First-principles data

According to r2SCAN+rVV10, one Ta atom on free-standing monolayer 1H-MoS2 with a 21.8° tilt boundary of pentagons and heptagons, with S-S bonds (where it lands, in a periodic sheet of 120 atoms) (remark: the cell has a second, opposite boundary) has a highest filled level relative to the vacuum (on the atom's side) of -5.51 eV and a lowest empty level relative to the vacuum (on the atom's side) of -5.44 eV.

According to r2SCAN+rVV10, one Al atom on free-standing monolayer 1H-MoSe2 with two neighbouring empty Se columns (where it lands, in a periodic sheet of 77 atoms) has a highest filled level relative to the vacuum (on the atom's side) of -5.18 eV and a lowest empty level relative to the vacuum (on the atom's side) of -4.69 eV.

At the HSE06+rVV10 on r2SCAN+rVV10 geometries level, one W atom on substrate-free monolayer 1H-MoSe2 with an isolated O_Se point defect in the top Se sublayer (adsorbed state reached from the upper face, periodic substrate layer of 81 atoms) shows a highest filled level relative to the vacuum (on the atom's side) of -4.95 eV and a lowest empty level relative to the vacuum (on the atom's side) of -4.02 eV.

According to r2SCAN+rVV10, Y/1H-MoTe2 free-standing monolayer with one Te2 double vacancy, both Te atoms of a column removed (one Y atom) (adsorbed state, 61-atom supercell of the sheet) has a highest filled level relative to the vacuum (on the atom's side) of -4.48 eV and a lowest empty level relative to the vacuum (on the atom's side) of -3.76 eV.

At the r2SCAN+rVV10 level, one Li atom on a freestanding ML h-BN membrane with a double-vacancy (DV) defect (adsorbed state, 70-atom supercell of the sheet) shows a highest filled level relative to the vacuum (on the atom's side) of -5.58 eV and a lowest empty level relative to the vacuum (on the atom's side) of -4.12 eV.

At the HSE06+rVV10 on r2SCAN+rVV10 geometries level, Ti/1T-PtS2 monolayer with one upper-face S monovacancy (one Ti atom, no substrate) (adsorbed state reached from the upper face, periodic substrate layer of 47 atoms) shows a highest filled level relative to the vacuum (on the atom's side) of -6.51 eV and a lowest empty level relative to the vacuum (on the atom's side) of -4.14 eV.

At the HSE06+rVV10 on r2SCAN+rVV10 geometries level, one Zn atom on substrate-free monolayer 1H-WS2 with an isolated O_S point defect in the top S sublayer (adsorbed state reached from the upper face, periodic substrate layer of 81 atoms) shows a highest filled level relative to the vacuum (on the atom's side) of -5.79 eV and a lowest empty level relative to the vacuum (on the atom's side) of -3.94 eV.

According to HSE06+rVV10 on r2SCAN+rVV10 geometries, one iridium atom on an unsupported, defect-free monolayer of 1T-HfSe2 (adsorbed state, 48-atom supercell of the sheet) has a highest filled level relative to the vacuum (on the atom's side) of -5.81 eV and a lowest empty level relative to the vacuum (on the atom's side) of -5.01 eV.

According to HSE06+rVV10 on r2SCAN+rVV10 geometries, single Mo atom on suspended 1H-MoS2 monolayer with a nearest opposite-face pair of S vacancies at 6% biaxial tension (adsorbed state, 79-atom supercell of the sheet) (remark: the spin state depends on the k-mesh) has a highest filled level relative to the vacuum (on the atom's side) of -5.91 eV and a lowest empty level relative to the vacuum (on the atom's side) of -5.26 eV.

According to HSE06+rVV10 on r2SCAN+rVV10 geometries, one nickel atom on an unsupported, defect-free monolayer of 1T-PtSe2 (adsorbed state, 48-atom supercell of the sheet) has a highest filled level relative to the vacuum (on the atom's side) of -5.45 eV and a lowest empty level relative to the vacuum (on the atom's side) of -4.43 eV.

According to r2SCAN+rVV10, free-standing monolayer 1H-WSe2 with a vacancy of one W and all its six Se neighbours (supercell containing 74 atoms, periodic in-plane) has a highest filled level relative to the vacuum of -5.24 eV and a lowest empty level relative to the vacuum of -4.92 eV.

At the HSE06+rVV10 on r2SCAN+rVV10 geometries level, one gold atom on an unsupported, defect-free monolayer of 1T-SnS2 (adsorbed state, 48-atom supercell of the sheet) (remark: the spin state depends on the k-mesh) shows a highest filled level relative to the vacuum (on the atom's side) of -5.55 eV and a lowest empty level relative to the vacuum (on the atom's side) of -5.08 eV.

At the r2SCAN+rVV10 level, single Ag atom on freestanding monolayer 1H-WS2 with one W and its six coordinating S atoms removed (adsorbed state, 74-atom supercell of the sheet) shows a highest filled level relative to the vacuum (on the atom's side) of -5.69 eV and a lowest empty level relative to the vacuum (on the atom's side) of -5.36 eV.

According to r2SCAN+rVV10, one Ti atom on free-standing monolayer 1H-MoSe2 with two Se vacancies, one in each face and as close as they can be (where it lands, in a periodic sheet of 79 atoms) has a highest filled level relative to the vacuum (on the atom's side) of -5.19 eV and a lowest empty level relative to the vacuum (on the atom's side) of -4.13 eV.

According to HSE06+rVV10 on r2SCAN+rVV10 geometries, single K adatom on freestanding single-layer h-BN with an B-centred tetravacancy (central B and its three neighbours removed) (adsorbed state, 68-atom supercell of the sheet) has a highest filled level relative to the vacuum (on the atom's side) of -2.22 eV and a lowest empty level relative to the vacuum (on the atom's side) of -1.53 eV.

At the r2SCAN+rVV10 level, one Ta atom on free-standing pristine monolayer 1T-ZrS2 (where it lands, in a periodic sheet of 48 atoms) shows a highest filled level relative to the vacuum (on the atom's side) of -5.39 eV and a lowest empty level relative to the vacuum (on the atom's side) of -5.06 eV.

According to r2SCAN+rVV10, one Co atom on free-standing monolayer 1T-SnS2 with one S vacancy in the upper face (where it lands from above, in a periodic sheet of 47 atoms) has a highest filled level relative to the vacuum (on the atom's side) of -6.03 eV and a lowest empty level relative to the vacuum (on the atom's side) of -5.18 eV.

According to HSE06+rVV10 on r2SCAN+rVV10 geometries, single Ni atom on freestanding pristine monolayer 1H-MoSe2 (adsorbed state, 81-atom supercell of the sheet) has a highest filled level relative to the vacuum (on the atom's side) of -5.70 eV and a lowest empty level relative to the vacuum (on the atom's side) of -3.78 eV.

According to r2SCAN+rVV10, single Bi atom on freestanding monolayer h-BN with one N vacancy (adsorbed state reached from the upper face, periodic substrate layer of 71 atoms) has a highest filled level relative to the vacuum (on the atom's side) of -5.37 eV and a lowest empty level relative to the vacuum (on the atom's side) of -2.05 eV.

At the HSE06+rVV10 on r2SCAN+rVV10 geometries level, one Li atom on free-standing monolayer 1T-SnS2 with one S vacancy in the upper face (where it lands from above, in a periodic sheet of 47 atoms) shows a highest filled level relative to the vacuum (on the atom's side) of -5.28 eV and a lowest empty level relative to the vacuum (on the atom's side) of -4.65 eV.

At the r2SCAN+rVV10 level, a single W adatom on free-standing monolayer h-BN with one B monovacancy under 2% biaxial tensile strain (adsorbed state, 71-atom supercell of the sheet) shows a highest filled level relative to the vacuum (on the atom's side) of -4.01 eV and a lowest empty level relative to the vacuum (on the atom's side) of -1.87 eV.

According to HSE06+rVV10 on r2SCAN+rVV10 geometries, one Cr atom on free-standing monolayer InSe with one Se vacancy in the upper face (where it lands from above, in a periodic sheet of 63 atoms) has a highest filled level relative to the vacuum (on the atom's side) of -5.26 eV and a lowest empty level relative to the vacuum (on the atom's side) of -3.94 eV.

At the HSE06+rVV10 on r2SCAN+rVV10 geometries level, Cr adatom on a free-standing 1T-ZrS2 monolayer with a nearest-neighbour S divacancy across the layer, one vacancy in the top and one in the bottom face (adsorbed state, 46-atom supercell of the sheet) (remark: the spin state depends on the k-mesh) shows a highest filled level relative to the vacuum (on the atom's side) of -5.12 eV and a lowest empty level relative to the vacuum (on the atom's side) of -4.78 eV.

At the HSE06+rVV10 on r2SCAN+rVV10 geometries level, one Mo atom on substrate-free monolayer 1H-MoSe2 with an isolated O_Se point defect in the top Se sublayer (adsorbed state reached from the upper face, periodic substrate layer of 81 atoms) shows a highest filled level relative to the vacuum (on the atom's side) of -4.77 eV and a lowest empty level relative to the vacuum (on the atom's side) of -3.87 eV.